Computed values

Compound  System  Method  Remark  Maximum energy along the proposed reaction path, relative to the gas-phase reactant [eV]
the reaction Si2H6* → 2 SiH3* on Si-terminated CoSi2(111) precovered with 9.9 Cl per nm²  1.12 nm² cell  RPBE//rev-vdW-DF2  the layer has a lower arrangement that the search missed; the surface itself rearranges; the layer rearranges into a higher form than its reference, and a lower one may exist; may include a further rebuilding of the surface; no saddle, and the path may rise further  5.04
reaction Rh(C2H4)2(acac)* → Rh(C2H4)(acac)* + C2H4* on Rh(111) precovered with 10.2 Si per nm²  1.57 nm² cell, acac: acetylacetonate  r2SCAN+rVV10//rev-vdW-DF2  the same calculation in rev-vdW-DF2 missed its lab check on clean surfaces' barriers; no saddle was found on the path; the slab's lower magnetic state isn't used; further bonds break past the saddle  -3.55
SiH3CH3* dissociation into SiH2CH3* and H* on Si-terminated Mo3Si(110) with 17.7 preadsorbed Mo atoms per nm²  cell cross-section 1.35 nm^2  RPBE//rev-vdW-DF2  no saddle, as the path falls straight to the products; a reactant or product has no intact minimum; further bonds break past the saddle  -0.49
formation of Al(CH3)2* and Cl* from Al(CH3)2Cl* on the Al/Sc-terminated Al3Sc(111) slab at an initial coverage of 10.3 Sc* per nm²  cell cross-section 1.16 nm^2  optB88-vdW//rev-vdW-DF2  the same calculation in rev-vdW-DF2 missed its lab check on clean surfaces' barriers; no saddle was found on the path  -2.89
reaction SiH2I2* → SiH2I* + I* on Si-terminated C54-TiSi2(111) precovered with 3.9 (Cp) per nm²  cell cross-section 1.82 nm^2  RPBE//rev-vdW-DF2  the layer has a lower arrangement that the search missed; the barrier may be far too high, as the top wasn't joined to the reactant; any barrier to entering the layer is left out; no saddle, as the path falls straight to the products  2.25
elementary step Ir(acac)(CO)2* → Ir(CO)2* + acac* on Ir(111) predosed with Al to 11.2 per nm²  1.61 nm² cell, acac: acetylacetonate  rev-vdW-DF2  this method missed its lab check on clean surfaces' barriers; the surface itself rearranges; the layer rearranges into a higher form than its reference, and a lower one may exist; the search may have missed a lower arrangement of the layer; no saddle was found on the path  -3.81
RuCl2(CO)3* → RuCl(CO)3* + Cl* on the Al-terminated RuAl(100) surface with 1.9 CH3CH(CH2)CH3/nm² preadsorbed  cell cross-section 1.07 nm^2  r2SCAN+rVV10//rev-vdW-DF2  the same calculation in rev-vdW-DF2 missed its lab check on clean surfaces' barriers; no saddle was found on the path  -4.41
Si2H6* → 2 SiH3* at the Si-terminated NiSi2(111) surface covered beforehand by 5.2 CH2CHCH2 per square nanometre  cell cross-section 1.15 nm^2  RPBE//rev-vdW-DF2  the layer has a lower arrangement that the search missed; the surface itself rearranges; counts from the reactant's rearranged layer; the search may have missed a lower arrangement of the layer; no saddle, and the path may rise further  3.19